* α-cristobalite SiO2(101) with 2.4 OSiMe3 and 2.4 OH per nm², one impact of a neutral 25 eV Ar atom, incident along the normal, on a line that passes 1.79 Å from H 0.4 Å above the top and 1.19 Å from H 0.1 Å below the top, slab at 0 K, depths below the host's highest atom, negative above it: r2SCAN molecular dynamics (remark: the total energy wasn't well conserved; one trajectory, not a mean) gain in potential energy (at 368.7 fs) 6.04 eV, gain in potential energy (at 409.2 fs) 6.57 eV
* m-HfO2(-111) fluorinated to 18.3 F atoms/nm², one impact of a neutral 25 eV Ar atom, incident at 30° from the normal, on a line that passes 1.72 Å from F 1.0 Å above the top and 1.09 Å from Hf 0.5 Å below the top, slab at 0 K, depths below the host's highest atom, negative above it: r2SCAN molecular dynamics (remark: one trajectory, not a mean) gain in potential energy (at 1.2 fs) -0.02 eV, gain in potential energy (at 7.1 fs) 0.06 eV, gain in potential energy (at 13 fs) 0.61 eV, gain in potential energy (at 19 fs) 1.92 eV, gain in potential energy (at 25.1 fs) 2.75 eV, gain in potential energy (at 31.5 fs) 7.30 eV
* bare Si(100)-p(2×2) surface with asymmetric dimers, one impact of a neutral 25 eV C atom, incident along the normal, aimed at a point 0.1 Å from the highest Si atom, on a line that passes 0.10 Å from Si at the top and 1.82 Å from Si 1.4 Å below the top, slab at 0 K, depths below the host's highest atom, negative above it: r2SCAN molecular dynamics (remark: one trajectory, not a mean) gain in potential energy (at 22.1 fs) 0.86 eV, gain in potential energy (at 29.5 fs) 1.71 eV, gain in potential energy (at 70.1 fs) 10.55 eV, gain in potential energy (at 488.4 fs) 9.54 eV